With PBEsol, we obtain for Cl_P in GaP (neutral, Cl relaxed off-center) (remark: rough, as an atom is too loosely held to be harmonic) a k_stretch(Cl–Ga) for the 2 nearest Ga neighbouring Cl or its starting site of 2.5 eV/Å² and a Cl–Ga stretching force constant for the 3rd to 4th nearest Ga among the neighbors of Cl and of its initial site of 1.0 eV/Å².